Computed values

| Crystal | Space group | Method | net spin moment [Bohr magnetons per atom] |
|---|---|---|---|
| Sc2SnN | P63/mmc | r2SCAN meta-GGA | 0.00 |